Calculated properties

Calculations on IrRu2 (Immm, orthorhombic) with DFT (r2SCAN) yield an electronic DOS in a window of about ±0.2 eV centered on the Fermi energy of 0.934 states/eV per atom and an average vF of 6.060 10⁵ m/s. With DFT (PBE), we obtain for the (110) face of CoCuIrNi (Pmm2, orthorhombic) (6.4 Å thick) an electronic DOS in a window of about ±0.2 eV centered on the Fermi energy of 1.348 states/eV per atom and a maximum atom-resolved spin moment of 1.948 Bohr magnetons. With DFT (PBEsol), we obtain for a (0001) film of iron (Fe) (~10 Å thick, outermost Fe replaced by Co) (remark: doubtful) an electronic DOS in a window of about ±0.2 eV centered on the Fermi energy of 1.065 states/eV per atom, a near-EF spin polarization of -0.43 % and a maximum atom-resolved spin moment of 1.514 Bohr magnetons. Calculations on the (110) face of Al2CuNi (P4/mmm, tetragonal) (4.1 Å thick) with DFT (PBEsol) (remark: doubtful) yield an electronic DOS in a window of about ±0.2 eV centered on the Fermi energy of 0.365 states/eV per atom. With DFT (PBEsol), we obtain for a (001) film of scandium monoselenide (ScSe) (~8 Å thick, outermost Sc replaced by In) an electronic DOS in a window of about ±0.2 eV centered on the Fermi energy of 0.799 states/eV per atom. With WC, we obtain for a (110) film of AgAl2Co (~8 Å thick, indexed on the ordered crystal's axes, outermost Al replaced by Sn) (remark: doubtful) an electronic DOS in a window of about ±0.2 eV centered on the Fermi energy of 0.474 states/eV per atom. Calculations on BeGeAs2 (R3m) with WC yield an electronic DOS in a window of about ±0.2 eV centered on the Fermi energy of 0.040 states/eV per atom. With DFT-LDA, we obtain for the (110) face of C3NbTaTi (I4mm, tetragonal) (8.9 Å thick) an electronic DOS in a window of about ±0.2 eV centered on the Fermi energy of 0.258 states/eV per atom. With PW91+SOC, we obtain for the (110) face of bcc gold (6.9 Å thick) (remark: doubtful) an electronic DOS in a window of about ±0.2 eV centered on the Fermi energy of 0.317 states/eV per atom. With DFT (PBE), we obtain for a (110) film of FeN (about 9 Å thick, with Ni for the outermost Fe) an electronic DOS in a window of about ±0.2 eV centered on the Fermi energy of 0.709 states/eV per atom. With DFT (r2SCAN), we obtain for the (11-20) surface of Co2Pd (P-3m1) (3.9 Å film) an electronic DOS in a window of about ±0.2 eV centered on the Fermi energy of 0.946 states/eV per atom, a near-EF spin polarization of -71.60 % and a maximum atom-resolved spin moment of 2.122 Bohr magnetons. Calculations on ZrSe2 (P63/mmc) with PBE+D3(BJ) (remark: doubtful) yield an electronic DOS in a window of about ±0.2 eV centered on the Fermi energy of 0.223 states/eV per atom. With PW91, we obtain for CN2Ta3 (Amm2, orthorhombic) an electronic DOS in a window of about ±0.2 eV centered on the Fermi energy of 0.219 states/eV per atom. With DFT (PBE), we obtain for the (010) face of ordered NbAs0.5P0.5 (Imm2, orthorhombic) (10.1 Å thick) an electronic DOS in a window of about ±0.2 eV centered on the Fermi energy of 0.535 states/eV per atom. With DFT-LDA, we obtain for the (11-20) surface of L11 PtCu (R-3m) (5.5 Å film) (remark: doubtful: the k-mesh, or the interpolation on it, may be too coarse) an electronic DOS in a window of about ±0.2 eV centered on the Fermi energy of 0.724 states/eV per atom. With rVV10, we obtain for a sheet of ordered W0.5Mo0.5Te2 (Pmn21, orthorhombic) (2-layer slab) an electronic DOS in a window of about ±0.2 eV centered on the Fermi energy of 0.234 states/eV per atom. Calculations on a (001) film of Ag (about 10 Å thick, with Ti for the outermost Ag) with DFT (PBEsol) yield an electronic DOS in a window of about ±0.2 eV centered on the Fermi energy of 1.282 states/eV per atom, a near-EF spin polarization of 2.35 % and a maximum atom-resolved spin moment of 0.774 Bohr magnetons. Calculations on the (100) face of CuNi (C2/m, monoclinic) (16.2 Å thick) with DFT (PBEsol) yield an electronic DOS in a window of about ±0.2 eV centered on the Fermi energy of 1.123 states/eV per atom and a maximum atom-resolved spin moment of 0.457 Bohr magnetons. Calculations on the (110) face of B2 nickel monoaluminide (Pm-3m, cubic) (4.1 Å thick) with DFT (r2SCAN) yield an electronic DOS in a window of about ±0.2 eV centered on the Fermi energy of 0.663 states/eV per atom. Calculations on the (0001) face of hexagonal close-packed thallium (13.9 Å thick) with DFT (PBEsol) yield an electronic DOS in a window of about ±0.2 eV centered on the Fermi energy of 0.529 states/eV per atom. With r²SCAN+SOC, we obtain for the (100) surface of SnGe (Fmmm) (11.0 Å film) (remark: doubtful) an electronic DOS in a window of about ±0.2 eV centered on the Fermi energy of 0.403 states/eV per atom. Calculations on NbWTe4 (Cm) with PBE+D3(BJ) yield an electronic DOS in a window of about ±0.2 eV centered on the Fermi energy of 0.520 states/eV per atom. With DFT-LDA, we obtain for a sheet of niobium diselenide (NbSe2) (R-3m, rhombohedral) (3-layer slab) an electronic DOS in a window of about ±0.2 eV centered on the Fermi energy of 0.579 states/eV per atom. With LDA (VWN), we obtain for the (100) face of Au3In (Pmmn, orthorhombic) (7.1 Å thick) an electronic DOS in a window of about ±0.2 eV centered on the Fermi energy of 0.434 states/eV per atom.